Computed values

formula, space group, case, functional, remark, gallium-69 contact hyperfine constant [MHz], Ga-69 dipolar hyperfine constant A_dip (A∥ = A_iso + 2A_dip) [MHz]
gallium(III) arsenide (GaAs), -, "arsenic vacancy defect paired with a gallium vacancy defect, charge -1, spin 1/2, about Cs symmetry, nucleus: Ga with 3 As at 2.40 to 2.41 Å, 4.24 Å from the atom with the most spin, mean of 2 alike", DD-PBE0 on HSE06 geometries, this charge is never the stable one; the isotropic part lacks core polarization, 22.8, 15.2
InGaZnO4, P2/m, "Li on Zn's site, Ga and Zn ordered in rows, charge +1, spin 1, about C1 symmetry, nucleus: Ga with 5 O at 1.87 to 2.13 Å, 1.91 Å from the atom with the most spin", r2SCAN on HSE06 geometries, the isotropic part lacks core polarization; in a test radical the isotropic part was over 25% off the all-electron value, -39.7, -0.67
gallium(III) nitride (GaN), -, "nitrogen antisite on the gallium site, charge +1, spin 1/2, about C3v symmetry, nucleus: Ga with 4 N at 1.91 to 2.04 Å, 2.91 Å from the atom with the most spin, mean of 3 alike", DD-PBE0 on HSE06 geometries, the isotropic part lacks core polarization, 64.5, 8.53
monoclinic gallia, -, "native gallium interstitial, charge +2, spin 1/2, about Cs symmetry, nucleus: Ga with 4 O at 1.86 to 2.00 Å and 1 Ga at 2.49 Å, part of the defect, 2.49 Å from the atom with the most spin", DD-PBE0 on HSE06 geometries, this charge is never the stable one; the isotropic part lacks core polarization, 924, 48.2